Calculations on reacted Cr(CO)6 (split into C5CrO5 (on Ru) and CO (on Ru)) on O(2×2)/Ru(0001) surface with hcp-site O at 1/4 ML coverage (coverage 0.99 per nm²) with r²SCAN on r²SCAN+rVV10 geometries (remark: other products may be lower) yield a work function of the adsorbate-covered surface of 5.66 eV.
With LAK on r²SCAN geometries, we obtain for an O atom (bonded to 1 In and 2 Ga; 3.95 Å from the defect) at an O vacancy holding two H (charge 0; as two H on metals; the missing O was bonded to 1 In, 1 Ga and 1 Zn; nearest metals Ga at 1.9 Å, Zn at 2.3 Å, In at 2.5 Å, Ga at 2.8 Å and Ga at 3.1 Å) in amorphous InGaZnO₄ (a-InGaZnO₄) (remark: such values missed their lab check; a learned potential made the glass; includes a lasting rearrangement of the glass) a ¹⁷O quadrupolar coupling constant C_Q of 3.99 MHz.
With rev-vdW-DF2//r²SCAN+rVV10, we obtain for the etch step (*Ge)(*GeH)2GeH + HF(g) + H2O(g) → (*Ge)(*GeH)GeHF + *GeH2 + H2O(g) (HF breaking the Ge-Ge chain bond, with H2O as the proton's relay) on Ge(110), with one H on each top Ge atom (1.36 nm² cell) (remark: not checked against measurements) an E(slab with both reactants co-adsorbed) − E(slab) − ΣE(isolated molecules) of -0.65 eV, an overall reaction energy (isolated reactants to isolated products) of 0.60 eV, a relative energy of the adsorbed product state (separated reactants = 0) of 0.33 eV and a desorption energy of the gas-phase product of 0.26 eV.
With rev-vdW-DF2, we obtain for graphene an electron work function of 4.40 eV.
Calculations on a C atom (bonded to 3 H and Al; one of 3 alike) of intact adsorbed AlMe3 on (0001) surface of α-quartz (SiO₂) with 9.7 geminal silanol groups per nm² (coverage 0.70 per nm²) with r²SCAN+rVV10 yield a length of the shortest carbon–hydrogen bond of 1.09 Å, a longest C–H bond of 1.10 Å, a r(C-Al) of 1.98 Å and a perpendicular height above the outermost heavy atom of the adsorbate-free substrate of 1.9 Å.
With transition-state theory on ωB97M-V//r²SCAN+rVV10, we obtain for the reaction OH* + aniline → NHPh* + H2O on (0001) surface of β-Si₃N₄ with 6.0 OH and 6.0 NH groups per square nanometre (1.50 nm² cell, gas at 10 Pa) (remark: r2SCAN+rVV10 missed its lab check on sticking probabilities; the slab has a lower form) an Arrhenius parameter Ea for the rate constant from the adsorbed state at 250 °C of 2.57 eV, a log10(k/s⁻¹) from the adsorbed state at 250 °C of -13.0, a log10 of the backward rate constant (s⁻¹) at 250 °C of -4.2 and a log10 of the reactive uptake coefficient at 250 °C of -23.5.
Calculations on a shorted capacitor of polar (Pca21) Hf0.5Zr0.5O2 (001) between Mo(110) electrodes (8 cation planes thick, ordered alloy, bcc Mo strained to fit the film, abrupt single-domain model, polarization counted from cubic fluorite, with 1/2 F added for each outermost cation at its top interface) with RPBE on r²SCAN+rVV10 geometries (remark: not checked against measurements) yield a difference in average electron barrier height of the two interfaces (polarization up minus down) of 0.24 eV and an areal energy difference ΔE/A (polarised up minus polarised down) of -0.06 J/m2.
With ωB97M-V without VV10//ωB97X-D3(BJ), we obtain for gaseous P(iPr)Cl2 (name: dichloro(isopropyl)phosphine) (remark: not checked against measurements) an orientationally averaged static electronic polarizability of 13.7 Å^3.
Calculations on Sn at the coincidence interface of Cu(111) with bcc Ta(110) (one solute atom per 0.78 nm², matched at 14:10 surface cells, rotated by 10.2°, Ta strained by 3.1% and -2.7%) with r2SCAN (remark: this method missed its lab check; an idealized interface, with no sites tried inside the Ta; the conductor would break within itself first) yield a Rice-Wang embrittlement energy per solute atom, signed negative for embrittlers and positive for cohesion enhancers, solute ending up on the Cu fracture surface of -1.00 eV and an areal change in interface separation energy caused by the solute, solute left on the Cu surface of -0.21 J/m2.
Calculations on a free-standing (101) film of 4 cation layers cut from polar orthorhombic (Pmn21) HfO2 (indexed on a 3.4 × 5.1 × 3.8 Å cell, bare, faces named by its polarization as cut) with r²SCAN+rVV10 (remark: not checked against measurements; the film left that phase as it relaxed, and what it became depends on the search) yield a surface excess energy per unit area relative to the parent crystal, averaged over both sides of 1.720 J/m2, a ΔE_tot w.r.t. the bulk P21/c phase of 811.2 meV per cation and a difference in vacuum energy level, positively poled face minus negatively poled face of 0.00 eV.
Calculations on RuCp2 adsorbed on Si(100)-(2×1), with one Cl on each dimer atom (coverage 0.85 per nm², intact) with ωB97M-V//r²SCAN+rVV10 (remark: not checked against measurements) yield a binding energy to the surface (negative if bound) of -0.61 eV.
With ωB97M(2)//PBE0-D3(BJ), we obtain for the gas-phase reaction TaEtCl4 → TaEtCl3 + Cl a BDE at 298 K of 377.1 kJ mol⁻¹.
With PBEsol on rescaled r²SCAN geometries, we obtain for one hydrogen atom introduced into the amorphous Ti₃₅Si₂₂N₄₃ structure (mean over cells, most stable site half filled in equilibrium with ideal H2 gas) (remark: not checked against measurements; a learned potential made the glass) a lg(p_gas/bar) at 25 °C of -7.3, a lg(p_gas/bar) at 100 °C of -4.5 and a lg(p_gas/bar) at 400 °C of 0.6.
Calculations on the reaction O-H* + Ru(tmm)(CO)3 → O-Ru(CO)3(tmm·H)* (Ru(tmm)(CO)3 = tricarbonyl(trimethylenemethane)ruthenium) at a full inhibitor layer of 3-hexyne (bound by hexyne + H* → C6H11*; 3.0 per nm²) on hydroxylated m-ZrO₂(1̄11), bridging OH coverage 4.5 nm⁻² (1.33 nm² cell, gas at 10 Pa) with transition-state theory on rev-vdW-DF2//r²SCAN+rVV10 (remark: not checked against measurements; a higher saddle may lie on the way; with estimated vibrations) yield an Arrhenius parameter Ea for the rate constant from the adsorbed state at 250 °C of 3.54 eV, a log10(k/s⁻¹) from the adsorbed state at 250 °C of -20.9, a log10 of the backward rate constant (s⁻¹) at 250 °C of 6.7 and a log10 of forward reaction events per site per second at 250 °C, disregarding the reverse reaction of -31.9.
With transition-state theory on rev-vdW-DF2//r²SCAN+rVV10 (no better than guessing on published processes), we obtain for the initial uptake of tricarbonyl(trimethylenemethane)ruthenium after the inhibitor aniline (100 Pa; a layer with a one-molecule gap in each cell wherever it stays) on bare Ru(0001) versus amorphous SiO2 with 4.1 OH per nm² (precursor at 10 Pa) (remark: this method missed its lab check on sticking probabilities; first steps on ideal surfaces, not a film's selectivity; one patch of a glass that a learned potential made; the limits are for a further step that takes 1 s or no time; the reference surface relaxed to a lower form; the slab has a lower form; this approach missed its lab check on selectivity; uptake on Ru(0001) may be too high) a lower limit of log10 of the uptake-rate ratio Ru(0001)/SiO₂ at 250 °C of 7.9, a lower limit of log10 of the uptake-rate ratio Ru(0001)/SiO₂ at 350 °C of 7.5, an upper limit of the log10 uptake-rate ratio Ru(0001)/SiO₂ at 250 °C of 10.3 and an upper limit of the log10 uptake-rate ratio Ru(0001)/SiO₂ at 350 °C of 11.6.
With r²SCAN+rVV10, we obtain for coherently strained Pd on Ir(100) (remark: this method missed its lab check on wetting) an energy released per atom on forming the first monolayer from free gas-phase atoms (positive if exothermic) of 4.99 eV and a subsurface burial energy of the first monolayer, per atom (negative if burial is favored) of 1.03 eV.